Simulation summary

formula; symmetry; case; lab value; functional; remark; net moment [μB/atom]
Nb2WMoO8; C2/m; biaxial ε_∥ = +0.8%, (100) plane; -; GGA-PBE; -; 0.08
EuSrVO4; I4mm; -; -; GGA-PBEsol; -; 1.11
LiGdSe2; R-3m; -; -; GGA-PBE; -; 1.75
Ag3CuCo2Sn2; Pm; on the lattice of Ag3CuPd2Sn2; -; vdW-DF-cx; -; 0.22
Ca2RuNbO6; I4/m; -; -; SCAN; -; 0.10
NaBa2Ni3O6; Fmmm; -; -; r2SCAN meta-GGA; -; 0.00
Fe2CoNi3B6; Amm2; biaxial ε_∥ = -1.5%, (010) plane; -; GGA-PBEsol; -; 0.18
sodium ferrate (Na2FeO4); Cmcm; moments aligned ferromagnetically; -; GGA-PBE; -; 0.29
YVAs2; P4/mmm; -3% biaxial strain in the (001) plane; -; DFT-LDA; -; 0.00
Rb2LiFeF6; P-3m1; -; -; PBE+U; -; 0.50
inverse spinel iron(II,III) oxide; -; -; saturation moment per atom = 0.583 μB (spinel, natural magnetite); GGA-PBEsol; -; 0.57
MnFePtNi5; Amm2; -; -; GGA-PBE; -; 1.25
CaMnSi; P4/nmm; [001] axis strained by +1.5%, remaining dimensions unchanged; -; GGA-PBE; -; 0.66
FeCoW2O8; P2; (001) in-plane biaxial strain of +3%, no out-of-plane cell relaxation; -; GGA-PBE; -; 0.58
nickel bromide (NiBr2); -; 2D form, in the unit cell of NiCl2; -; GGA-PBEsol; -; 0.67
IrCo2NiAl4; Pmmm; (001) in-plane biaxial strain of -2.25%, no out-of-plane cell relaxation; -; r2SCAN meta-GGA; -; 0.15
NbMo2CrN4; P2/m; -1.5% biaxial strain in the (100) plane; -; AM05; -; 0.00
MgVPBr; Pmm2; -; -; WC; -; 0.74
beta-manganese pyrovanadate; C2/m; [010] axis strained by +2.4%, remaining dimensions unchanged; -; SCAN; -; 0.91
Ni3Ga9Si; P63/mmc; -; -; GGA-PBE; -; 0.00
FePtPd2; Fm-3m; -; -; GGA-PBEsol; -; 0.96
CoAg2; Fm-3m; -; -; r2SCAN meta-GGA; -; 0.69
AgCuCoSn; F-43m; -; -; WC; -; 0.13
Sr2FeOsO6; I4/mmm; -; -; GGA-PBE; doubtful: the run may have ended in a false, metastable or unconverged electronic or spin state; 0.20